Calculated properties

With DFT-HSE06, we obtain for an O vacancy in amorphous InGaZnO4 (cooled at 270 K/ps) (mean over 3 sites with 1 In + 1 Ga + 1 Zn around the O site) (remark: a learned potential made the glass; not checked against measurements) a smallest single-jump barrier for the vacancy to move, charge +2 of 0.69 eV.